## CoGaAl [I4/mmm]
r2SCAN meta-GGA results
calculated VBM–CBM gap: 0.00 eV

## CoMo2S4 [C2/m]
r2SCAN meta-GGA results
net spin moment: 0.00 Bohr magnetons per atom

## Te2S5 [C2]
r2SCAN+rVV10 results
volume: 29.3 Å3/atom

## Cu(OH)Br [Pbca]
r2SCAN+rVV10 results
density: 4.77 g/cm^3
formation energy ΔEcp relative to the most competing phases: 13 meV per atom
atomization energy per atom: 3.45 eV atom⁻¹

## Ca2SCl2 [R-3m]
the RPA on formation and cohesion (on r2SCAN's orbitals) results
formation energy E_f at the RPA level: -2.59 eV atom⁻¹
RPA cohesive energy: 4.23 eV atom⁻¹

## SrCo2GeO6 [P63/m]
r2SCAN meta-GGA results
formation enthalpy: -1.95 eV atom⁻¹

## vanadium oxyhydroxide (VO(OH)) [Pmn21]
r2SCAN meta-GGA results
largest local moment: 1.55 μ_B
magnitude of the spin polarization at the Fermi level: 100 %

## Zn3Sn3P4 [I-4m2]
r2SCAN+rVV10 results
volume: 23.2 Å3/atom

## Fe2Ga3Al5 [Pmmn]
r2SCAN meta-GGA results
density: 5.18 g/cm^3
formation energy ΔEcp relative to the most competing phases: 61 meV per atom
atomization energy per atom: 3.69 eV atom⁻¹
electronic density of states at the Fermi level N(EF): 0.17 per eV per atom

## VTe3 [Cmcm]
r2SCAN+rVV10 results
formation enthalpy: -0.25 eV atom⁻¹

## aluminum orthoborate (AlBO3) [C2/c]
PBE0 results
net spin moment: 0.00 Bohr magnetons per atom

## YScZrO5 [P21/c]
r2SCAN meta-GGA results
volume: 12.6 Å3/atom

## BaC2 [R-3m]
r2SCAN meta-GGA results
remark: the magnetic order is undecided
net spin moment: 0.05 Bohr magnetons per atom

## CmPS3 [P-1]
r2SCAN+rVV10 results
volume: 24.7 Å3/atom

## yttria (Y2O3) [R3]
r2SCAN meta-GGA results
formation energy ΔEcp relative to the most competing phases: 301 meV per atom

## Ag4TeO5 [I4/m]
AFQMC on cohesion (with the RPA's size correction) results
AFQMC atomization energy per atom: 3.23 eV atom⁻¹
fraction of the cohesive energy due to electron correlation: 65 %

## MgNiZrO4 [P4122]
r2SCAN+U results
volume: 11.7 Å3/atom

## (110)-oriented AcNiSb surface [F-43m], spin-paired calculation
r2SCAN meta-GGA results
surface energy per unit area: 0.84 J/m^2

## Nb3Pd4C3 [I4/mmm]
r2SCAN meta-GGA results
volume: 13.5 Å3/atom

## Y3InN4 [R-3m]
r2SCAN meta-GGA results
volume: 14.1 Å3/atom

## (110)-oriented HfPt6In surface [Fm-3m]
r2SCAN meta-GGA results
workfunction: 4.52 eV

## GeRuO4 [I41md]
r2SCAN meta-GGA results
largest altermagnetic splitting between spin-up and spin-down bands: 0.52 eV
average altermagnetic spin splitting: 0.104 eV
altermagnetic (AM) stabilisation energy ΔE = min(E_non-AM) − min(EAM): 31.4 meV per magnetic atom

## La2NiInO6 [P63/mcm]
r2SCAN+U results
remark: the magnetic order is undecided
largest local moment: 1.18 μ_B
magnetization: 0.00 T
magnitude of the spin polarization at the Fermi level: 0.00 %
lowest energy among non-FM spin configurations, referenced to FM: 0.0 meV per magnetic atom

## CaNiSnN2 [R3m]
r2SCAN meta-GGA results
density: 5.66 g/cm^3
formation energy ΔEcp relative to the most competing phases: 236 meV per atom
atomization energy per atom: 4.20 eV atom⁻¹